First-principles data

With rev-vdW-DF2, we obtain for PdWS3Se (space group No. 156) (external pressure of 3 GPa) a cell volume per atom of 18.0 Å³ per atom.